| formula | space group | case | functional | remark | net magnetization [μB per atom] |
|---|---|---|---|---|---|
| RuIr2Co2 | R-3m | (10-11) surface, 9.1 Å film | r²SCAN+rVV10 | - | 1.1 |
| Ti3Co2Cu | P4/mmm, No. 123 | (110) facet, film thickness 4.2 Å | LDA | - | 0.0 |
| Sc4Ru3Co | I4/mmm, No. 139 | (100) facet, film thickness 6.7 Å | r2SCAN | - | 0.3 |
| TaCrB4 | P6/mmm | (11-20) surface, 4.6 Å film | r2SCAN | - | 0.0 |
| NiCu5 | P-3m1, No. 164 | (11-20) facet, film thickness 7.5 Å | HSE12s | - | 0.2 |
| Co2Ni2Cu | - | (10-10) film, about 8 Å thick (on the ordered crystal's own axes) | PBEsol | - | 0.9 |
| FePt4Zn | P4/mmm, No. 123 | - | HSE06 | - | 0.7 |
| MnSO4 | Cmcm | - | PBEsol0 | - | 0.8 |
| scheelite-type PrAsO4 | - | - | PBEsol+U | - | 0.3 |
| CoPtCu12 | R-3, No. 148 | - | r2SCAN | not the ground state | 0.1 |
| ReCr2O6 | P42/mnm, No. 136 | - | r2SCAN | - | 0.8 |
| FeCo3Ge | Cmcm, No. 63 | (001) facet, film thickness 7.9 Å | r²SCAN+rVV10 | - | 1.6 |
| VSn3SSe7 | Pm | - | LDA | - | 0.1 |
| NaCrF6 | Fm-3m | - | r²SCAN+rVV10 | - | 0.1 |
| VSn2S4Se2 | C2/m, No. 12 | atomically thin sheet, N = 2 layers | HSE06+D3(BJ) | - | 0.1 |
| Fe5Pt4Pd | P4/mmm, No. 123 | (110) facet, film thickness 7.6 Å | HSE06 | - | 1.9 |
| Fe3Al2B2 | Cmmm, No. 65 | (110) facet, film thickness 8.5 Å | PBEsol | - | 0.5 |
| PtNiF2 | R-3m, No. 166 | (11-20) facet, film thickness 7.0 Å | r2SCAN | doubtful | 0.7 |
| Li2EuGeS4 | I-42m, No. 121 | (100) facet, film thickness 6.5 Å | r2SCAN | - | 0.9 |
| Cs2IrClBr5 | I4mm, No. 107 | - | AM05 | doubtful: the smearing may have much effect on the result | 0.1 |
| HfMnAu4 | P4/mmm, No. 123 | - | r2SCAN | - | 0.7 |
| Pt6Ni2Al | C2/m | (001) surface, 7.7 Å film | r2SCAN | - | 0.3 |
| CoAg2Cu3 | P-3m1, No. 164 | (11-20) facet, film thickness 8.0 Å | GAM | - | 0.3 |
| MnPtCuAl | F-43m | (110) surface, 8.5 Å film | vdW-DF-cx | - | 1.0 |
| CsCoF3 | P63/mmc, No. 194 | (11-20) facet, film thickness 9.3 Å | r²SCAN+rVV10 | - | 0.6 |
| CrRh3 | Pm-3m, No. 221 | (111) facet, film thickness 8.6 Å | LDA | - | 0.4 |
| HfTi2CrC4 | C2/m | (010) surface, 7.7 Å film | PBEsol | - | 0.0 |
| GdFeC2 | Amm2, No. 38 | - | r2SCAN | - | 2.2 |
| RuCo4Al5 | P4/mmm, No. 123 | (101) facet, film thickness 11.2 Å | r2SCAN | doubtful | 0.3 |
| Sc5MnCu4 | P4/mmm | (110) surface, 4.5 Å film | r²SCAN+rVV10 | doubtful | 0.3 |
| Hf2Co4Ga3 | C2/m | (001) surface, 7.8 Å film | r2SCAN | doubtful: the cells may be in different spin or electronic states, so their differences needn't come from the stated change | 0.1 |
| MoMnAs | - | (110) surface slab, ca. 8 Å thick, in the ordered crystal's own setting, outermost Mn sites occupied by Cr | r2SCAN | doubtful | 0.5 |